## cubic CdSe (100)/Sr₃Ti₂O₇ (001) heterojunction
r²SCAN+rVV10 with HSE06 band edges results
valence band offset of CdSe with respect to Sr₃Ti₂O₇: 0.947 eV
conduction band offset of CdSe with respect to Sr₃Ti₂O₇: -1.12 eV

## LiCoO₂ (101̄4)/Ge (110) heterojunction, fit 2
r²SCAN+rVV10 with HSE06 band edges results
valence band offset of LiCoO₂ with respect to Ge: -2.11 eV
conduction band offset of LiCoO₂ with respect to Ge: 1.48 eV

## Fm-3m PbSe(110) on I-42d CuGaSe2(101)
r²SCAN+rVV10 with HSE06 band edges results
valence band offset of PbSe with respect to CuGaSe₂: 0.00722 eV
conduction band offset of PbSe with respect to CuGaSe₂: -1.05 eV

## LaCuOSe (101)/BaCu₂Se₂ (001) heterojunction
r²SCAN+rVV10 with HSE06 band edges results
valence band offset of LaCuOSe with respect to BaCu₂Se₂: 0.0116 eV
conduction band offset of LaCuOSe with respect to BaCu₂Se₂: 0.946 eV

## HfGeO₄ (001)/BeSiN₂ (010) heterojunction
r²SCAN+rVV10 with HSE06 band edges results
valence band offset of HfGeO₄ with respect to BeSiN₂: -0.612 eV
conduction band offset of HfGeO₄ with respect to BeSiN₂: -0.872 eV

## AlGaAs₂ (001) [zincblende (100)]/BaWO₄ (001) heterojunction
r²SCAN+rVV10 with HSE06 band edges results
valence band offset of AlGaAs₂ with respect to BaWO₄: 4.36 eV
conduction band offset of AlGaAs₂ with respect to BaWO₄: -0.105 eV

## F-43m ThNiSn(100) on P4mm BaTiO3(100)
r²SCAN+rVV10 with HSE06 band edges results
valence band offset of ThNiSn with respect to BaTiO₃: 3.22 eV
conduction band offset of ThNiSn with respect to BaTiO₃: 0.173 eV

## F-43m LiZnN(110) on P-4m2 AlInP2(112) [zincblende (110)], fit 2
r²SCAN+rVV10 with HSE06 band edges results
valence band offset of LiZnN with respect to AlInP₂: 0.822 eV
conduction band offset of LiZnN with respect to AlInP₂: 0.534 eV